Calculated properties

Crystal	System	Theory	Remark	Isotropic ⁶³Cu hyperfine coupling a [MHz]
α-aluminum oxide	N_O–Cu_i pair, charge +2, spin 1, about C1 symmetry, nucleus: Cu with 5 O at 1.93 to 2.01 Å, 1 N at 1.94 Å and 2 Al at 2.26 to 2.28 Å, part of the defect and with the most spin	PBEsol on HSE06 geometries	transition-metal guests' couplings missed their lab check; much of the isotropic part may be the PAW potential's error; the orbital term is left out, and may be large	-123